HSE06 on r2SCAN+rVV10 geometries predicts that H dopant on the O sublattice at the (21-30)-plane 180° domain wall in wurtzite ZnO (IDB* model, kink interval 2½ cells, step mechanism: kink motion, charge: +1, wall area per defect: 89 Å²) (remark: not checked against measurements; uncorrected for its images' field, which can attract the wall) has an energy barrier for the DW to step through the point defect, easy direction of motion of 0.305 eV, an Ea for the wall step through the defect, harder direction of 0.305 eV, a largest overall uphill energy for the domain wall to get past the defect, easier of the two directions of 0.716 eV and an overall activation energy for the domain wall to cross the defect, harder direction of 0.742 eV.
r2SCAN+rVV10 predicts that Si in place of Al at the 180° domain wall on (21-30) in wurtzite AlN (an IDB* with a kink every 2½ cells, whose step moves those kinks, at -2% biaxial strain across the polar axis, charge +1, one defect per 81 Å² of wall) (remark: not checked against measurements; uncorrected for its images' field, which can attract the wall) has an energy barrier for the DW to step through the point defect, easy direction of motion of 1.830 eV, an Ea for the wall step through the defect, harder direction of 1.830 eV, a largest overall uphill energy for the domain wall to get past the defect, easier of the two directions of 1.830 eV and an overall activation energy for the domain wall to cross the defect, harder direction of 1.864 eV.
r2SCAN on r2SCAN+rVV10 geometries predicts that Y in place of Hf paired with a vacancy of O at the 180° domain wall on (010) in polar orthorhombic (Pca21) HfO2 (with the tetragonal pattern reversed and the polar layers in register, which is locally Pbca, charge +1, defect at (0, 0, 0) and (0.25, -0.25, -0.25) of the non-polar parent's cell, 3-fold O site, one defect per 53 Å² of wall, wall moving with oxygen crossing the cation plane) (remark: not checked against measurements; the defect partly reverses its neighbours; the defect changes its form as the wall passes; a layer can be half reversed, so the wall's places are only nominal; a lower path may be missing; uncorrected for its images' field, which can attract the wall) has an energy barrier for the DW to step through the point defect, easy direction of motion of 1.134 eV, an Ea for the wall step through the defect, harder direction of 1.304 eV, a largest overall uphill energy for the domain wall to get past the defect, easier of the two directions of 1.335 eV and an overall activation energy for the domain wall to cross the defect, harder direction of 1.412 eV.
r2SCAN on r2SCAN+rVV10 geometries gives substitutional Pb_Hf defect at the (010) 180° domain wall of Pca2_1 Hf0.5Zr0.5O2 (Pbca-like wall with tetragonal mode reversed and polar layers in registry, layered cation order along c, q = 0, defect at (0, 0, 0) in the nonpolar parent cell, one defect per 53 Å² of wall, wall motion with O passing through the cation plane) (remark: not checked against measurements) an energy barrier for the DW to step through the point defect, easy direction of motion of 0.833 eV, an Ea for the wall step through the defect, harder direction of 0.867 eV, a largest overall uphill energy for the domain wall to get past the defect, easier of the two directions of 0.852 eV, an overall activation energy for the domain wall to cross the defect, harder direction of 0.867 eV and a DW migration barrier, defect-free, same wall area of 0.774 eV.
r2SCAN+rVV10 gives an Sc_Al + V_N complex at the (21-30)-plane 180° domain wall in wurtzite AlN (kinked IDB*, kink spacing 2½ cells, migrating by kink motion, charge state +1, defect at fractional coordinates (0.333, 0.667, 0) and (0.333, 0.667, -0.5) of the nonpolar parent cell, one defect per 82 Å² of wall) (remark: not checked against measurements; uncorrected for its images' field, which can attract the wall) an energy barrier for the DW to step through the point defect, easy direction of motion of 0.580 eV, an Ea for the wall step through the defect, harder direction of 0.621 eV, a largest overall uphill energy for the domain wall to get past the defect, easier of the two directions of 1.358 eV and an overall activation energy for the domain wall to cross the defect, harder direction of 1.512 eV.
PBEsol on r2SCAN+rVV10 geometries gives N in place of O at the 180° domain wall on (100) in polar orthorhombic (Pca21) ZrO2 (with the tetragonal pattern reversed and the polar layers in register, charge -1, defect at (0.25, 0.25, 0.25) of the non-polar parent's cell, 4-fold O site, one defect per 51 Å² of wall, wall moving with oxygen crossing the cation plane) (remark: not checked against measurements; uncorrected for its images' field, which can attract the wall) an energy barrier for the DW to step through the point defect, easy direction of motion of 0.044 eV, an Ea for the wall step through the defect, harder direction of 0.182 eV, a largest overall uphill energy for the domain wall to get past the defect, easier of the two directions of 0.236 eV and an overall activation energy for the domain wall to cross the defect, harder direction of 0.238 eV.
r2SCAN on r2SCAN+rVV10 geometries predicts that C in place of N at the 180° domain wall on (11-20) in wurtzite AlN (the armchair inversion boundary, charge -1, one defect per 107 Å² of wall, wall moving held flat) (remark: not checked against measurements; uncorrected for its images' field, which can attract the wall) has an energy barrier for the DW to step through the point defect, easy direction of motion of 1.894 eV, an Ea for the wall step through the defect, harder direction of 1.894 eV, a largest overall uphill energy for the domain wall to get past the defect, easier of the two directions of 2.096 eV and an overall activation energy for the domain wall to cross the defect, harder direction of 2.096 eV.
r2SCAN+rVV10 predicts that O dopant on the N sublattice at the (11-20)-plane 180° domain wall in wurtzite AlN (armchair 180° wall, charge state +1, A = 107 Å² per defect, wall moved as a whole and held flat) (remark: not checked against measurements; uncorrected for its images' field, which can attract the wall) has an energy barrier for the DW to step through the point defect, easy direction of motion of 1.970 eV, an Ea for the wall step through the defect, harder direction of 1.970 eV, a largest overall uphill energy for the domain wall to get past the defect, easier of the two directions of 2.151 eV and an overall activation energy for the domain wall to cross the defect, harder direction of 2.151 eV.